{"formula": "Al2SSe2", "sg": "#109", "case": "-3.6% [110] uniaxial strain", "xc": "DFT (PBEsol)", "mean electron effective mass [electron masses]": 0.38}
{"formula": "HfPtO4", "sg": "#65", "xc": "DFT (PBEsol)", "remark": "doubtful", "mean electron effective mass [electron masses]": 0.39}
{"formula": "AgZnNbO4", "sg": "I-4", "case": "-0.75% biaxial strain in the (001) plane", "xc": "r2SCAN meta-GGA", "mean electron effective mass [electron masses]": 0.61}
{"formula": "YOI", "sg": "R-3m", "case": "+2.4% biaxial strain in the (0001) plane", "xc": "rev-vdW-DF2", "mean electron effective mass [electron masses]": 1.29}
{"formula": "C18H12N2O2", "sg": "C2", "xc": "HSEsol", "mean electron effective mass [electron masses]": 3.35}
{"formula": "Cs6AgAuSe2", "sg": "#187", "xc": "TM", "mean electron effective mass [electron masses]": 0.57}
{"formula": "CH6BF4N3", "sg": "#160", "xc": "GLLB-SC", "mean electron effective mass [electron masses]": 2.89}
{"formula": "CsAuTeSe2", "sg": "C2/c", "xc": "DFT (PBEsol)", "mean electron effective mass [electron masses]": 0.25}
{"formula": "carbon dioxide (CO2)", "sg": "#180", "xc": "r2SCAN meta-GGA", "mean electron effective mass [electron masses]": 1.23}
{"formula": "SnGeO4", "sg": "P21/c", "xc": "r2SCAN meta-GGA", "mean electron effective mass [electron masses]": 0.23}
{"formula": "C6H4Br2S", "sg": "#14", "case": "pressure: 1.5 GPa", "xc": "SG4", "remark": "doubtful", "mean electron effective mass [electron masses]": 5.79}
{"formula": "AgCuAlInSe4", "sg": "I-4", "xc": "HSE06 hybrid DFT", "mean electron effective mass [electron masses]": 0.13}